Calculated properties

Within r2SCAN, Ti2HfMgC (P4/mmm) is found to have an electronic DOS in a window of about ±0.4 eV centered on the Fermi energy of 0.560 states/eV per atom. Within PBEsol, the (11-20) facet of WTa2ZrC4 (R3m) (4.7 Å thick) is found to have an electronic DOS in a window of about ±0.2 eV centered on the Fermi energy of 0.540 states/eV per atom. Pb substituting for Ga (next to 1 As and 3 P) in Ga6P2As3Sb (Pm) (1 in 12) was studied in SCAN, where its calculated HOMO-LUMO gap equals 0.000 eV. Within MACE-MPA-0 (machine-learned potential), the (110) facet of PtSnO4 (I41md) (9.3 Å thick) is found to have a surface energy per unit area of 1.25 J/m2. Within SevenNet-0 (machine-learned potential), the (11-20) facet of Ni2SrF6 (P-31m) (10.4 Å thick) is found to have a surface energy per unit area of 0.62 J/m2. The (11-20) facet of CuCoSr2P2 (P-6m2) (3.9 Å thick) was studied in PBEsol+DMFT, where its maximum dynamically screened moment of a d shell in the paramagnetic state equals 1.891 μB and its largest instantaneous d-electron local moment equals 2.002 μB. Within HSE06, the (001) facet of Mo2WNb3 (Imma) (13.6 Å thick) is found to have a work function φ of 4.67 eV. Within r2SCAN, a neutral Pd vacancy in PdBi2 (Fm-3m) (24 atoms/cell) is found to have an avg. 1NN radial relaxation around the defect (+ outward, − inward) of -0.022 Å and a maximum displacement of a host atom from its unrelaxed position of 0.029 Å. MoAl5 (R32) was studied in HSE06, where its formation energy from the elements equals -0.27 eV per atom. alpha-manganous sulfate was studied in mBJ, where its total magnetic moment per atom equals 0.83 μB/atom. Within PBEsol, the (010) surface of InAlPAs (Cm) (8.2 Å film) is found to have an E_vac − E_CBM of 4.14 eV. Within PBEsol, the (010) facet of Ge3SiC4 (Cm) (6.5 Å thick) is found to have a work function φ of 4.72 eV. A neutral Ca vacancy in LaCaAsSe (R3m) (28 atoms/cell) was studied in r2SCAN, where its calculated widest band gap in the vicinity of the Fermi level equals 0.894 eV and its calculated HOMO-LUMO gap equals 0.237 eV. Within GAM, a neutral Ge vacancy (next to 1 C) in SnGe2C (P-6m2) (32 atoms per supercell, pure elements as reference) (remark: doubtful: it includes the strain energy of another functional's geometry) is found to have a defect formation energy of 1.07 eV. Ag substituting for Li in LiLa2FeO6 (R-3) (1 in 4) was studied in BEEF-vdW (remark: not the ground state), where its total magnetic moment per cell equals 12 μB and its largest local magnetic moment (spin contribution) equals 2.367 μB. The (001) surface of Hf4ZrC5 (I4/m) (9.2 Å film) was studied in HSE06, where its calculated bandgap energy equals 0.00 eV.